1. LaY₅Bi₆ (C2/m): HSE06 (remark: doubtful: it includes the strain energy of another functional's geometry) ΔEf -1.17 eV per atom
2. FePt2Au (R-3m): r2SCAN ΔEf -0.16 eV per atom
3. Fe₃Co₂Pt (P3̄m1): PBEsol ΔEf 0.00 eV per atom
4. WPtAu (P4/nmm): HSE06 (remark: doubtful: it includes the strain energy of another functional's geometry) ΔEf -0.13 eV per atom
5. Sr₂CaAu (Pnma): SevenNet-0 (machine-learned potential) ΔEf -0.47 eV per atom
6. AgCuS₆ (C2/m), atomically thin sheet, 1 layer: rVV10 (remark: doubtful: the cell's symmetry or starting geometry may have kept it from a lower structure) ΔEf -0.04 eV per atom
7. BaMgCdPAs (Cmc2₁): MS0 ΔEf -0.77 eV per atom
8. CaMnCl₄ (P2/m), atomically thin sheet, 1 layer: r2SCAN (remark: doubtful: it includes the strain energy of another functional's geometry) ΔEf -2.15 eV per atom
9. AuCu₃ (I4/mmm): PBEsol ΔEf -0.04 eV per atom; vs experiment: AuCu3 (phase not stated): formation enthalpy -27.5 kJ/mol, or -0.0712 eV/atom (298 K)
10. YWO₄ (C2/c): PBEsol ΔEf -2.76 eV per atom
11. Sc₂PdZn₆ (C2/m): PBEsol ΔEf -0.37 eV per atom
12. Hf₃IrAu₂Al₃ (P6̄2m): PBEsol ΔEf -0.75 eV per atom
13. Ba3Pd2Ag7 (R-3m): r2SCAN+D3(BJ)-ATM ΔEf -0.23 eV per atom
14. Li₂NiCu₉ (P3̄m1): r2SCAN+rVV10 ΔEf 0.01 eV per atom
15. SrAu₂ZnSn (I4̄m2): PBEsol ΔEf -0.52 eV per atom
16. AgIn₄ (I4/m): LDA (remark: doubtful: it includes the strain energy of another functional's geometry) ΔEf 0.05 eV per atom